Computed values

Mg3Zn3S4Te2 (P3m1) by GGA-PBEsol => Hill shear modulus 17.87 GPa, E_VRH 48.30 GPa, C11 81.62 GPa, C12 40.49 GPa, C13 34.66 GPa, C33 106.8 GPa
Zr2Te3SeCl4 (Cm) by BEEF-vdW => calculated lowest direct band-gap energy E_dir 0.820 eV
Co2NiSi3 (C2/m) by PET-OMat-S (machine-learned potential) (remark: without LO-TO splitting) => top zone-centre optical mode 408 cm⁻¹
ScRu2RhB2 (Cmmm) by HSE06 hybrid DFT => calculated band gap Eg 0.0 eV